Computed values

r²SCAN gives Cd$_{2}$HfO$_{4}$ in P4$_{1}$22 a bulk modulus of 142 GPa.

r2SCAN+rVV10 predicts that MnSn$_{3}$O$_{8}$ in Pmmm has a bulk modulus of 219 GPa.